Calculated properties

| Compound | Case | Theory | Remark | NQCC C_Q for ¹⁷O [MHz] | Electric-field-gradient (EFG) asymmetry η |
|---|---|---|---|---|---|
| amorphous In-Zn oxide (In:Zn = 1:3) | O atom (bonded to 4 Zn; 2.65 Å from the defect) at interstitial H (charge -1; as a hydroxyl; nearest metals Zn at 2.5 Å, Zn at 2.6 Å, Zn at 2.7 Å, Zn at 2.7 Å and In at 2.9 Å) | DFT (r2SCAN) | such values missed their lab check; a learned potential made the glass; it may ionize in a larger cell; metals trap two of the electrons, and in HSE06 such forms are almost never as stable as charge +1; includes a lasting rearrangement of the glass | 1.22 | 0.39 |
| amorphous In-Ga-Zn oxide (In:Ga:Zn = 1:1:4) | O atom (bonded to 4 Zn; 3.61 Å from the defect) at interstitial H (charge -1; as a hydroxyl; nearest metals Zn at 2.3 Å, Zn at 2.5 Å, Zn at 2.5 Å, Zn at 2.6 Å and Ga at 2.9 Å) | DFT (r2SCAN) | such values missed their lab check; a learned potential made the glass; it may ionize in a larger cell; metals trap two of the electrons, and in HSE06 such forms are almost never as stable as charge +1; includes a lasting rearrangement of the glass | -1.60 | 0.31 |